Computed values

| Compound | Space group | Case | Theory | Remark | Result |
|---|---|---|---|---|---|
| MgBeSn2As4 | I-4 | - | r²SCAN+D3(BJ) | - | volume 24.4 Å³/atom |
| Cd3Hg2SeTe4 | R3m | (11-20) surface plane, slab thickness = 9.1 Å | PET-OMAD-S (machine-learned potential) | - | surface energy 0.21 J/m2 |
| ZrMo3C2N2 | C2/m | - | PBEsol | - | density of states within about 0.2 eV of the Fermi level 0.315 states/eV per atom; shear modulus (Hill average) 193.1 GPa; Young's modulus (Hill average) 482.3 GPa; Poisson's ratio (Hill average) 0.249; longitudinal speed of sound in a polycrystal 8.277 km/s; transverse speed of sound in a polycrystal 4.787 km/s |
| Ca2Pd6Sb | C2/m | - | PET-MAD-S 1.6 (machine-learned potential) | without LO-TO splitting | highest zone-center phonon frequency 249 cm-1 |
| LaPd2F8 | C2/m | Ag on the Pd site, 1 out of 6 | r2SCAN | doubtful: a missing or small moment may come from starting with too little spin, or none | density of states within about 0.4 eV of the Fermi level 0.259 states/eV per atom |
| Gd2CuS2Te2O14 | P-1 | neutral O-site vacancy (site 3 of 7), 42 atoms per supercell | DD-RSH-CAM | doubtful | theoretical widest gap near the Fermi level 6.030 eV |
| TaNbWSi6 | Fmm2 | (100) surface, 4.6 Å film | PBEsol+DMFT | - | largest lasting moment of a d shell in the paramagnet 0.191 μB; largest instantaneous moment of a d shell 1.757 μB; mass enhancement of the quasiparticles 1.038 |
| Na2LiLu3Rh3Sb3 | Imm2 | - | r2SCAN | - | transverse speed of sound in a polycrystal 2.296 km/s; elastic Debye temperature 288.6 K |
| GaAl2P3 | P63mc | neutral P-site vacancy (next to 4 Al), 36 atoms per supercell | PBEsol | doubtful: the moment doesn't fit the electron count, so bands are partly filled on this k-mesh | net spin moment of the cell 0.867 μB; largest spin moment on one atom 0.051 μB |
| Pd2SnTe3Se3 | Cm | neutral Te-site vacancy (5-fold site), 27-atom supercell, elemental reference states | HSE06 | doubtful: it includes the strain energy of another functional's geometry | formation energy 0.09 eV |
| Rb2SrSn2S4 | C2/m | - | r²SCANh | - | theoretical band gap 1.49 eV |
| Zr4AsSe2S3 | C2/m | - | HSE12s | - | density of states within about 0.4 eV of the Fermi level 0.348 states/eV per atom |
| ScMnGe | I4/mmm | - | PET-OMat-S (machine-learned potential) | - | formation energy -0.57 eV/atom |
| Si6CGe5 | C222 | neutral Si-site vacancy (next to 4 Ge), 24-atom supercell, elemental reference states | LDA | doubtful: it includes the strain energy of another functional's geometry | formation energy 2.49 eV |
| γ-Nb5Si3 | - | Sb on the Nb site (8-fold site), 1 out of 20 | SCAN+rVV10 | doubtful: it includes the strain energy of another functional's geometry | substitution energy 3.59 eV |
| Y2CoZn | Fm-3m | (1 1 0) surface plane, slab thickness = 12.0 Å | LDA | doubtful: it includes the strain energy of another functional's geometry | surface energy 1.25 J/m2 |
| Mg2Cd2HgSeTe4 | Cm | - | MS1 | - | mean electron effective mass 0.12 m_e |
| MgZrNi2 | Fm-3m | - | SevenNet-0 (machine-learned potential) | - | volume 15.3 Å³/atom |
| CuInSnTeSe3 | P1 | - | revM06 | - | theoretical band gap 2.70 eV |
| D019 WCo3 | P63/mmc | - | r2SCAN | - | density of states within about 0.4 eV of the Fermi level 0.599 states/eV per atom; spin polarisation near the Fermi level -1.54 %; largest spin moment on one atom 0.753 μB |
| MnAu2Al | P63/mmc | neutral O interstitial, 32-atom cell, from the pure elements | HSE06 | doubtful: it includes the strain energy of another functional's geometry | formation energy -2.12 eV |
| WRu2Si | P4/mmm | (1 1 0) surface plane, slab thickness = 8.1 Å | MVS | - | theoretical band gap 0.00 eV |
| NaLa2TlTe4 | P2/m | neutral interstitial Cu, 32-atom supercell, elemental reference states | PET-OMAD-S (machine-learned potential) | - | formation energy 0.25 eV |
| V7W6 | R-3m | (10-11) surface plane, slab thickness = 8.4 Å | HSE06 | - | density of states within about 0.2 eV of the Fermi level 0.712 states/eV per atom |
| MgZrPd2 | Fm-3m | (1 1 0) surface plane, slab thickness = 9.2 Å | rVV10 | doubtful: it includes the strain energy of another functional's geometry | surface energy 1.49 J/m2 |
| ZrSnSe4 | P21/m | 2D sheet, 1 monolayer | r²SCAN+rVV10 | - | ionization energy 6.20 eV |
| V4NiGa | Cmmm | (1 0 0) surface plane, slab thickness = 7.8 Å | PBEsol | - | work function 4.58 eV |
| CsCrSe2 | R-3m | neutral Se-site vacancy, 52-atom supercell, elemental reference states | PBEsol | - | formation energy 2.93 eV |
| MoNi2 | Cmcm | (0 0 1) surface plane, slab thickness = 8.3 Å | r2SCAN | - | theoretical band gap 0.00 eV |
| Sr2Sn3O8 | C2/m | (1 1 0) surface plane, slab thickness = 16.7 Å | r²SCAN+D3(BJ)-ATM | - | electron affinity 3.10 eV |
| HfO2 | Pca21 | Y substituting for Hf, 6.25% Y | r2SCAN | - | lattice constant a 5.249 Å; lattice constant b 5.064 Å; lattice constant c 5.090 Å; mean distance from the doped site to its 7 nearest neighbours 2.277 Å; change in volume per atom 1.329 % |
| ZrCu9Zn2 | C2/m | neutral Zr on the Zn site, 36 atoms per supercell | vdW-DF3-opt1 | - | density of states within about 0.4 eV of the Fermi level 0.476 states/eV per atom |